Computed values

With PET-MAD (a learned potential), we obtain for the silicon atom jump along Si(0)-Si(II)-O at the interface between Si(110) and SiO₂ (model D, entry 3, with Si-Si distance 2.34 Å and Si-O-Si angle 123°) a total-energy change for the migration step of -0.723 eV and a migration barrier height ΔEm of 0.869 eV.